crystal & space group & system & theory & result \\
\hline
Co3Ta2Si4 & #164 & - & DFT (PBE) & density of states N(E) averaged over approximately EF ± 0.2 eV 0.440 states/eV per atom \\
AgCuIn2 & P3m1 & - & DFT (PBEsol) & density of states N(E) averaged over approximately EF ± 0.2 eV 0.353 states/eV per atom; ⟨vF⟩ 9.145 10⁵ m/s; free-carrier plasma energy averaged over all directions 8.051 eV; basal-plane Drude plasma energy ħω_p 8.243 eV; direction-averaged ρλ 9.215 10⁻¹⁶ Ω m²; basal-plane ρλ 8.735 10⁻¹⁶ Ω m² \\
CoNiAl2 & #6 & (001)-plane biaxial strain: +1.6%, cell clamped out of plane & DFT (PBEsol) & density of states N(E) averaged over approximately EF ± 0.2 eV 0.659 states/eV per atom; spin polarisation of the electronic states near the Fermi level -15.75 %; largest local spin magnetic moment μ_spin 0.527 Bohr magnetons; strain-induced change in total energy 6.749 meV/atom; ⟨σ∥⟩ (tension positive) 5.556 GPa \\
TaN & P-62m & -2% biaxial strain in the (0001) plane & DFT (PBEsol) & density of states N(E) averaged over approximately EF ± 0.2 eV 0.094 states/eV per atom; strain-induced change in total energy 20.80 meV/atom; ⟨σ∥⟩ (tension positive) -14.65 GPa \\